DFT results

DFT-PBEsol predicts that Rh3 Ta1 (space group R-3m, rhombohedral) has a bulk modulus of 294 GPa. PET-MAD-S 1.6 (machine-learned potential) gives Zn2Cu2Sn3SiP8 (space group C2) a bulk modulus of 73 GPa.